First-principles data

Ba4Ge3O10 in I4/mmm; rigid-ion Morse (force field) (remark: without LO-TO splitting); top zone-centre optical mode 718 1/cm
RbCdCl3 in P63/mmc; PET-OMat-S (machine-learned potential) (remark: without LO-TO splitting); top zone-centre optical mode 241 1/cm
Ga7P5As2 in R3m, on the lattice of Al7P5As2; r2SCAN meta-GGA (remark: without LO-TO splitting); top zone-centre optical mode 382 1/cm
SrPdAl3 in I4mm, +1.12% shear strain between [001] and [110]; DFT (PBEsol) (remark: without LO-TO splitting); top zone-centre optical mode 312 1/cm
Ba2CrSbO6 in Fm-3m, +1.5% biaxial strain in the (111) plane, other dimensions held; PET-OMat-S (machine-learned potential) (remark: without LO-TO splitting); top zone-centre optical mode 682 1/cm
BaSrPtI in P21/m; MACE-MPA-0 (machine-learned potential) (remark: without LO-TO splitting); top zone-centre optical mode 112 1/cm
ScSi2 in Cmcm; DFT (PBEsol) (remark: without LO-TO splitting); top zone-centre optical mode 434 1/cm
CaAgMgSi2 in I-4m2; DFT (PBEsol) (remark: without LO-TO splitting); top zone-centre optical mode 457 1/cm